CdAs2O6 in No. 162, (10-11) surface plane | r2SCAN meta-GGA | surface energy: 0.9 J/m2
Sc5S7 in No. 12, interstitial H atom | r2SCAN meta-GGA | binding energy of one added H atom: -0.45 eV | volume that one added H atom takes up: 3.2 Å³ | change of the cell's net moment with one H atom added: 0.00 μB
telluronevskite (Bi3TeSe2) in No. 164 | r²SCAN+D4 | shear modulus: 17 GPa | Young's modulus: 44 GPa
Hf20Si12ON3 in No. 162, no spin | r2SCAN meta-GGA | volume: 16 Å³/atom
Sc2GeTe4 in No. 12 | r²SCAN+rVV10 | volume: 30 Å³/atom
Fe4Co in No. 87, (312) surface plane | r2SCAN meta-GGA | work function: 4.1 eV
ZnZrNb2O8 in No. 3 | r²SCAN+rVV10 | volume: 12 Å³/atom
Ba2BeN2 in No. 139 | r2SCAN meta-GGA | net moment: 0.0 μB/atom
Y2Si3 in No. 2 | DFT (PBEsol) | density: 4.44 g/cm³ | energy above competing phases: 54 meV/atom | states at Fermi level: 0.45 per eV per atom
luzonite Ga0.75Al0.25As in No. 215, (100) surface plane | the study of adsorption in HSE06+D4 (starting from r²SCAN's structures) | adsorption energy of S by HSE06+D4: -0.02 eV
Zr3SnO8 in P1 | derived from HSE06, and from the study of self-trapping (r²SCAN, with the carrier's self-interaction removed), with any spin-orbit correction | calculated band gap, with any spin-orbit shift, less the depth of the self-trapped electron's level: 3.61 eV
Fe6Ga in No. 166 | r2SCAN meta-GGA (remark: 34% if the elements aren't told apart) | share of the equilibrium shape on its main form of face: 22 %
kappa-phase Zr9Mo4B, (10-10) surface plane | r2SCAN meta-GGA | adsorption energy of whole NH3 in r2SCAN: -1.10 eV
NaYAu2 in No. 225, no spin | r2SCAN meta-GGA | density: 9.81 g/cm³ | cohesive energy: 3.65 eV/atom | states at Fermi level: 0.559 per eV per atom
HoY3Fe4Ge8O28 in No. 1, interstitial Si atom | r²SCAN+U (remark: with the framework broken) | binding energy of one added Si atom: 2.23 eV
Sr2FeN2 in P-1 | r2SCAN meta-GGA (remark: the magnetic order is undecided) | largest atomic moment: 2.62 μB | magnetisation: 0.05 T | lead of parallel spins over the best other order: -194 meV per magnetic atom